We ran DFT-LDA on cubic UCr2 [Fd-3m] (remark: without LO-TO splitting) and found that its ω_max(Γ) is 402 cm-1.